First-principles data

compound & space group & system & measured & method & result \\
\hline
intermetallic Ni$_6$ZnGa$_8$ & #148 & - & - & MACE-MPA-0 (machine-learned potential) & c$_{44}$ 56.60 GPa; polycrystalline Poisson's ratio ν (Hill average) 0.280; aggregate compressional wave velocity V$_P$ 5.180 km/s; transverse acoustic velocity v$_T$ in polycrystalline form 2.862 km/s; Debye characteristic temperature from elastic data 392.0 K \\
zinc-blende cadmium selenide & #216 & - & band gap = 1.7 eV (sphalerite, 300 K, direct) & HSE06 & calculated largest gap near E$_F$ 1.635 eV; calculated energy separation between the highest filled and lowest empty states 1.635 eV \\
orthorhombic lanthanum yttrium oxide & #62 & substitutional lead impurity at the yttrium site (Pb$_{Y}$), site fraction 1/8 & - & PBEsol & substitutional energy 7.32 eV \\
1T-tantalum disulfide & - & nanosheet, thickness of 2 layers & - & vdW-DF-cx & calculated VBM–CBM gap 0.00 eV \\